GGA-PBEsol gives a neutral Sb-on-Zr antisite defect (Sb_Zr) in hexagonal ordered Hf0.5Zr0.5Sb0.5As0.5 [P-6m2] (32-atom cell, μi = μi(pure element)) a formation energy E_f of 3.7 eV.